Task: estimate the DFT-HSE06 result for a threefold-coordinated Si atom (O_3≡Si•) near the interface of SiO$_{2}$ on Si(111) (model 2) (1.2 Å into the amorphous SiO2 from interface 1, Fermi level at the VBM of Si, against H2 molecules) (remark: one site in one model; not checked against measurements).
Answer: E$_{form}$(q = +1) with respect to the H-passivated site 1.68 eV and E$_{form}$(q = 0) with respect to the H-passivated site 1.96 eV